Simulation summary

With r2SCAN ΔSCF on r2SCAN+rVV10 geometries, we obtain for a surface Si atom (bonded to 3 Si, and to Ta of the adsorbate; 0.2 Å below the adsorbate-free surface's top heavy atom) beside reacted Ta(NtBu)(NEt2)3 (split into C12H29N3Ta (on Si) and C4H10N (on Si)) on clean Si(100)-p(2×2) with buckled dimers (surface coverage 0.42 nm⁻²) (remark: its lab check passed, but had no case like this; other products may be lower) a core-level Si 2p3/2 binding energy (from the vacuum level of the adsorbate-free surface, calibrated to one measured line) of 104.40 eV, a core-level Si 2p3/2 binding-energy shift (relative to the substrate's own line) of 0.16 eV, an initial-state part of the Si 2p3/2 shift (relative to the substrate's own line) of 0.14 eV and a final-state (screening) part of the Si 2p3/2 shift (relative to the substrate's own line) of 0.02 eV.

Calculations on a pair made of substitutional B and substitutional O (BC–OC) in diamond (carbon) (charge -2, spin 1/2, about C1 symmetry, nucleus: C with 4 C at 1.47 to 1.55 Å, 1.47 Å from the atom with the most spin, the higher in isotropic coupling's size of 2 such) with r2SCAN on HSE06 geometries yield a net spin on the atom (in its Voronoi cell) of -0.008 electrons.

Calculations on the gas-phase ligand exchange ScH2Cl + BH3 → ScH3 + BH2Cl with PBE0-D3(BJ)//ωB97X-D3(BJ) (remark: not checked against measurements) yield a reaction enthalpy at 298 K of 130.0 kJ/mol.

With rev-vdW-DF2, we obtain for the band of the torsion of OH2 bonded to La (mixed with the torsion of OH bonded to Si; one mode per cell) at the reacting site before the step La-O-H* + HfCl4 → La-O-HfCl3* + HCl (earlier: LaCp3 binds at O-H and loses Cp as CpH, then H2O replaces the grafted group's Cp with OH, releasing CpH (twice)) on (101)-oriented alpha-cristobalite SiO$_2$ with 4.9 Q3 Si-OH surface sites per nm² (cell area 1.6 nm²) (remark: not checked against measurements; other bonds also changed, which the equation doesn't show; less sure, as it couples to atoms that were held) an infrared intensity (per cell, field normal to the surface) of 4.5 km/mol.

Calculations on the recoil ejection of OH from the surface of ($\bar{1}$11) surface of monoclinic HfO$_2$, originally clean, then dosed with 0.8 HBr per nm² (recoil: 7.527 eV to whole OH, direction: outward normal, O-Hf bonds to surface: 2, depth of group's O below highest atom: 1.11 Å, cell: 1.31 nm², temperature: 0 K, one trajectory) with r2SCAN molecular dynamics yield a gain in potential energy (at 69.89 fs) of 6.22 eV.

Calculations on a surface Ga atom (bonded to 3 As, and to N of the adsorbate; 0.4 Å below the adsorbate-free surface's top heavy atom) beside intact adsorbed N2H4 on pristine GaAs(110) (surface coverage 0.74 nm⁻²) with PBEsol ΔSCF on r2SCAN+rVV10 geometries (remark: its lab check passed, but had no case like this; its calibration, in a metal, may not carry over) yield a core-level Ga 2p3/2 binding energy (from the vacuum level of the adsorbate-free surface, calibrated to one measured line) of 1121.70 eV.

With PBEsol on HSE06 geometries, we obtain for a pair made of an Al atom occupying a Zr lattice site and a Ga atom occupying a Hf lattice site (AlZr–GaHf) in hafnium zirconate (Pc) (polar orthorhombic phase, Hf and Zr in alternate (001) planes, charge -1, spin 1/2, about C1 symmetry, nucleus: Hf with 7 O at 2.02 to 2.27 Å, 3.23 Å from the atom with the most spin) (remark: this charge is never the stable one) a net spin on the atom (in its Voronoi cell) of -0.002 electrons.

Calculations on C migration by the interstitial mechanism in Ti5Si3 (P63/mcm) (in the fastest direction, along [001], under 1 bar each of CH4 and H2, as if the solution stayed dilute and no compound formed) with r2SCAN+rVV10 + harmonic transition-state theory on rescaled r2SCAN geometries and vibrations (remark: not checked against measurements; a lower path may have been missed; beyond the dilute limit, so only a formal value) yield a log10 of the permeability in atoms/(m s) (100 °C) of -4.2, a log10 of the permeability in atoms/(m s) (400 °C) of 9.8 and a log10 of the permeability in atoms/(m s) (800 °C) of 16.5.

With RPBE on r2SCAN geometries, we obtain for Os solute in N$_3$Nb$_4$ (I4/mmm) (Δμ$_i$ ≤ 0 and vacancy E$_f$ ≥ 0 as the only bounds on the rich limits, no limits from other compounds) (remark: not checked against measurements) an equilibrium activation energy of diffusion as an interstitial, from its most stable site (Nb-rich) of 5.87 eV and an equilibrium activation energy of diffusion as an interstitial, from its most stable site (N-rich) of 7.24 eV.

With LAK on r2SCAN geometries, we obtain for an O atom (bonded to 1 In and 2 Ga; 3.23 Å from the defect) at an O vacancy holding two H (charge +2; as one H on metal and a hydroxyl; the missing O was bonded to 2 In and 2 Ga; nearest metals Ga at 1.8 Å, Ga at 1.9 Å, In at 2.7 Å, In at 3.2 Å and Ga at 3.5 Å) in amorphous In-Ga-O with In:Ga = 2:1 (remark: such values missed their lab check; a learned potential made the glass; includes a lasting rearrangement of the glass) a quadrupole coupling C_Q of ¹⁷O of 3.78 MHz.

Calculations on polar orthorhombic (Pca21) Hf0.5Zr0.5O2 with Ba on 3.12% of the cation sites and compensating vacancies on 1.56% of the O sites ((001) film at +2% biaxial strain, one quasi-random Zr16Hf15BaO63 cell, uniform polarization reversal with the polar and spacer layers swapping roles) with r2SCAN+rVV10 (remark: this method missed its lab check; the path passes a structure below both polar states; real films switch at far lower fields) yield an intrinsic coercive field from the path's steepest slope (forward) of 15.8 MV/cm and an intrinsic coercive field from the path's steepest slope (backward) of 14.0 MV/cm.

Calculations on a Mo atom (bonded to 2 O and 2 Cl, and to O of the surface) of intact adsorbed MoO2Cl2 on hydroxylated anatase TiO$_2$(001) slab with 4.7 terminally bound OH per nm² of surface (surface coverage 0.78 nm⁻²) with HSE06 ΔSCF on r2SCAN+rVV10 geometries (remark: its lab check passed, but had no case like this; the real surface's full reconstruction is left out; its calibration, in a metal, may not carry over; less sure, as electrons probably drifted into a level that the hole pulls down; functionals disagree widely; less sure for a transition metal in a compound) yield a core-level Mo 3d5/2 binding energy (from the vacuum level of the adsorbate-free surface, calibrated to one measured line) of 239.35 eV.